Calculated properties

According to r²SCAN, the barium gold silicide Ba4Au3Si20 [Pm-3n] has a DOS at EF with SOC of 0.34 per eV per atom.